Simulation summary

GaInSSe (space group No. 156), +3% (0001) biaxial strain | MACE-MPA-0+D3(BJ) (machine-learned potential) | elastic strain energy 13.73 meV/atom | avg. in-plane stress (+ = tension) 2.699 GPa